According to HSE06, the (100) tetragonal SrZnAsF surface (P4/nmm, tetragonal) (6.1 Å slab) has a calculated VBM–CBM gap of 1.24 eV. According to HSE06, the (110) zinc-blende LiCl surface (11.5 Å slab) has a calculated VBM–CBM gap of 7.18 eV. As measured, bulk LiCl (Fm-3m) has a band gap of 9.33 eV. At the PBEsol level, tetragonal InBi3Te4 (I4/mmm, tetragonal) shows a calculated VBM–CBM gap of 0.00 eV. According to HSE06, the (11-20) trigonal Hf3NbAl2C2 surface (P3m1, trigonal) (4.8 Å slab) has a calculated VBM–CBM gap of 0.00 eV. At the HSEsol level, the (100) monoclinic RbO2F2 surface (C2/m, monoclinic) (10.0 Å slab) shows a calculated VBM–CBM gap of 0.00 eV. According to HSE06, rhombohedral BaRhPt2Ga4 (R-3m, rhombohedral) has a calculated VBM–CBM gap of 0.00 eV. According to r2SCAN-L, orthorhombic YInIr2O7 (Imma, orthorhombic) has a calculated VBM–CBM gap of 0.00 eV. According to HSEsol, the (10-10) hexagonal ScOsGe surface (P-62m, hexagonal) (12.0 Å slab) has a calculated VBM–CBM gap of 0.00 eV.